First-principles data

- AlBAsSb in R3m: DFT-PBEsol electronic DOS in a window of about ±0.2 eV centered on the Fermi energy 0.269 states/eV per atom, Fermi-surface average of vF 4.748 10⁵ m/s
- ordered Ta1.75Nb0.25Mo in I4/mmm: SevenNet-l3i5 (machine-learned potential) shear sound speed (polycrystalline) 1.530 km s⁻¹, θD^el 199.8 K
- M'-gadolinium orthotantalate, +4.5% shear strain between [010] and [100]: DFT-PBEsol max. atomic spin moment ms 6.869 μB, energy relative to the unstrained structure 5.608 meV atom⁻¹, τ_shear 3.199 GPa
- NiAs-type magnesium telluride in P6_3/mmc, +1.5% biaxial strain in the (0001) plane: r2SCAN+D3(BJ)-ATM static dielectric constant κ 18.5; vs experimental value: unstrained MgTe (β, wurtzite, P63mc): static permittivity = 6.1
- MoTi2HfN4 in P3m1: DFT-PBEsol elastic stiffness constant C33 561.9 GPa, elastic stiffness constant C44 91.93 GPa, νH 0.302, longitudinal wave velocity of the polycrystalline aggregate 7.381 km s⁻¹, shear sound speed (polycrystalline) 3.934 km s⁻¹, θD^el 608.6 K
- PdKRbH2 in I4mm: MGGAC harmonic average of the effective mass of holes over crystal directions 1.294 m₀
- Sn2CaSe3 in Immm, +0.75% shear strain between [001] and [010]: r2SCAN+D3(BJ) (remark: doubtful) n∞ (orientational average) 3.975
- Ti2Ge in P4/nmm: vdW-DF-cx (remark: doubtful: it includes the strain energy of another functional's geometry) ΔHf -0.63 eV/atom